Calculated properties

The initial uptake of (cyclopentadienyl)tris(dimethylamido)hafnium after the inhibitor iodoethane (100 Pa; a layer with a one-molecule gap in each cell wherever it stays) on bare Cu(111) as against amorphous HfO2 with 6.7 × 10¹⁴ OH/cm² (precursor at 10 Pa) was studied in transition-state theory on r²SCAN+rVV10 (no better than guessing on published processes) (remark: this method missed its lab check on sticking probabilities; first steps on ideal surfaces, not a film's selectivity; one patch of a glass that a learned potential made; this approach missed its lab check on selectivity), where its base-10 logarithm of the uptake rate on Cu(111) relative to HfO2 at 350 °C equals 1.4.